DFT results

DFT-r2SCAN predicts that Cl at the (11-22)[1-100] symmetric tilt grain boundary of hcp Ru (substituting for Ru 1.7 Å from the boundary plane, one solute atom per 0.95 nm²) (remark: this method missed its lab check) has a segregation energy relative to a substitutional site in bulk Ru (negative = favorable segregation) of -0.15 eV.